Calculated properties

formula & case & functional & remark & reaction energy with each species adsorbed separately [eV] \\
\hline
the reaction CHCHCHC* → CHCHC* + CH* on Ru(0001) precovered with 11.8 O per nm² & 1.02 nm² cell & RPBE//rev-vdW-DF2 & not checked against measurements; the layer rearranges into a higher form than its reference, and a lower one may exist & 0.22 \\